DFT results

Si(111), with one OH on each top Si atom, after replacing 2.6 OH per nm² by Cl, reaction OH(surface) + 1/2 Cl2(g) → Cl(surface) + 1/2 O2(g) + 1/2 H2(g), 1.15 nm² cell / HSE06//r2SCAN+rVV10 (remark: r2SCAN+rVV10 missed its lab check on metals) / average ΔE of reaction over the coverage range from zero to the present coverage 1.48 eV
Ge(100)-2×1 with the dangling bond of every dimer atom saturated by one H, etch step (*Ge)2(*GeH)GeF + HF(g) + H2O(g) → (*Ge)2GeF2 + *GeH2 + H2O(g) (HF breaking the Ge-Ge dimer bond, with H2O as the proton's relay), cell area 1.28 nm² / rev-vdW-DF2//r2SCAN+rVV10 (remark: not checked against measurements) / pre-reaction coadsorption energy of the two molecules (negative values indicate binding) -1.01 eV
an extra Bi atom in hydrogenated amorphous silicon nitride (SiN:H) with 20% H, charge +3, Fermi level at mid-gap, mean over cells' lowest sites / HSE06 on r2SCAN geometries (remark: not checked against measurements; the glass is a bond-switching model; the guest binds to a flaw of the glass in some cells) / solution energy with a gas-phase Bi atom as reference 2.91 eV
ordered Hf0.5Zr0.5O2 (space group Pc, monoclinic), N atom occupying an O lattice site next to a W atom occupying a Hf lattice site (N(O)–W(Hf)), polar orthorhombic phase, Hf and Zr in alternate (001) planes, charge 0, spin 1/2, on the O site with 2 Hf and 1 Zr at a mean 2.11 Å, about C1 symmetry, nucleus: O with 1 W at 2.01 Å, 1 Hf at 2.05 Å and 1 Zr at 2.19 Å, 2.01 Å from the atom with the most spin / DFT-HSE06 / ¹⁷O HFC principal value A_ii (lowest in magnitude) 6.01 MHz / ¹⁷O principal hyperfine coupling constant (middle by magnitude) -7.57 MHz / oxygen-17 hyperfine interaction tensor eigenvalue farthest from zero 7.91 MHz / core-polarization contribution to the ¹⁷O isotropic hyperfine coupling constant 2.17 MHz
Ga3AlP4 (space group P-43m), Ba on Ga's site, an ordered alloy / DD-RSH-CAM / shortest Ba–P bond length, q = +1 2.82 Å / off-center displacement of Ba (charge state +1) 0.86 Å / shortest Ba–P bond length, q = 0 2.83 Å / off-center displacement of Ba (charge state 0) 0.78 Å / shortest Ba–P bond length, q = -1 2.86 Å / off-center displacement of Ba (charge state -1) 0.53 Å
the reaction CH3N(C)CH2C(CH3)O* + O* → CH3N(C)CH2C(CH2)O* + OH* on Ni(111) / harmonic transition-state theory on optB88-vdW//rev-vdW-DF2 (remark: the same calculation in rev-vdW-DF2 missed its lab check on barriers; the barrier may be too low, as DFT didn't follow the whole path) / log10 of the forward rate constant in s⁻¹ at 200 °C, per site at unit coverages 7.2 / log10 of the forward rate constant in s⁻¹ at 300 °C, per site at unit coverages 8.3 / log10 of the forward rate constant in s⁻¹ at 400 °C, per site at unit coverages 9.0 / log10 k_b (s⁻¹ per site, unit coverages) at 300 °C 7.0
α-cristobalite SiO2(101) with 4.9 single silanols per nm², band of the Si-O stretch of O bonded to Si and Sn (mixed with the Sn-O stretch of O bonded to Si and Sn; one mode per cell) at the reacting site after the step O-SiMe3* + Sn(NMe2)4 → O-Sn(NMe2)3* + SiMe3(NMe2) (earlier: SiMe3(NMe2) binds at O-H and loses NMe2 as HNMe2), 1.6 nm² cell / rev-vdW-DF2 (remark: such values missed their lab check in r2SCAN+rVV10; the product may have lower forms) / ω_harm 1026 1/cm
dimolybdenum carbide (space group Pbcn, orthorhombic), Si atom occupying a Mo lattice site (Si(Mo)), element-rich limits at μ_i = μ_i(pure element) or where a vacancy formation energy reaches zero, other compounds neglected / RPBE on r2SCAN geometries (remark: not checked against measurements) / dissolution energy of Si from bulk Si (Mo-rich) 1.93 eV / dissolution energy of Si from bulk Si (C-rich) 1.65 eV